Simulation summary

Crystal & Space group & System & Functional & Remark & Formation energy [eV] \\
\hline
Ti3Pt2Ga & P4/mmm & neutral Ga antisite on the Pt site (GaPt), 24-atom cell, from the pure elements & GGA-PBEsol & - & 0.8 \\
BaRh6Ge4 & P-6m2 & neutral Ba antisite on the Rh site (BaRh) (5-fold site), 33-atom cell, from the pure elements & GGA-PBEsol & - & 4.3 \\
Ti5Ge2Sb & I4/mcm & neutral Sb antisite on the Ge site (SbGe), 32-atom cell, from the pure elements & HSE & doubtful: it includes the strain energy of another functional's geometry & 0.5 \\
AuCuSi2 & P2/m & neutral Au-on-Si antisite, 32-atom cell, from the pure elements & vdW-DF2 & doubtful: it includes the strain energy of another functional's geometry & 0.9 \\
Y2MnPt3Si4 & P-4m2 & neutral Pt vacancy (VPt) (4-fold site), 30-atom cell, from the pure elements & mBEEF & doubtful: it includes the strain energy of another functional's geometry & 1.8 \\
LaRhPd2Al4 & R-3m & neutral La vacancy, 32-atom cell, from the pure elements & WC & doubtful: it includes the strain energy of another functional's geometry & 3.6 \\
ordered Hf0.5Ti0.5I3 & P-31m & neutral I vacancy (VI), 24-atom cell, from the pure elements & MACE-MPA-0 (machine-learned potential) & doubtful: it includes the strain energy of another functional's geometry & 2.5 \\
Ta3W3Mo & Cm & neutral Ta vacancy (VTa) (site 3 of 3), 28-atom cell, from the pure elements & vdW-DF-cx & doubtful: it includes the strain energy of another functional's geometry & 4.2 \\
Ta3Ir5 & Cmmm & neutral Ir vacancy (VIr) (site 1 of 3), 32-atom cell, Ir-rich & HSE & doubtful: it includes the strain energy of another functional's geometry & 2.4 \\
Ga3Al3As5Sb & Pm & neutral Al vacancy (VAl) (site 2 of 3), 24-atom cell, from the pure elements & r²SCAN & doubtful & 2.8 \\
Pb2CdSSe2 & I4mm & neutral Pb self-interstitial (Pb_i), 30-atom cell, from the pure elements & MS-B86bl & doubtful: it includes the strain energy of another functional's geometry & 3.1 \\
La2Ag2SiSn & P3m1 & neutral Si vacancy (VSi), 24-atom cell, from the pure elements & HSE & doubtful: it includes the strain energy of another functional's geometry & 2.4 \\
Hf6VSb2 & P31m & neutral V-on-Sb antisite, 27-atom cell, from the pure elements & PET-MAD-S 1.6 (machine-learned potential) & - & 2.9 \\
Cu8In3Sn & P3m1 & neutral In vacancy (next to 12 Cu, 1 In and 3 Sn), 36-atom cell, from the pure elements & PET-OMat-S (machine-learned potential) & - & 0.2 \\
Ti4N3 & I4/mmm & neutral Ti vacancy (VTi) (5-fold site), 35-atom cell, Ti-rich & N12 & doubtful: it includes the strain energy of another functional's geometry & 4.7 \\
Ti3Al3Si2C4 & P-3m1 & neutral Al-on-Ti antisite (6-fold site), 48-atom cell, from the pure elements & r²SCAN & doubtful: the cells may differ in a second way, such as a distortion that only some of them made, so their differences needn't come from the stated change & 2.2 \\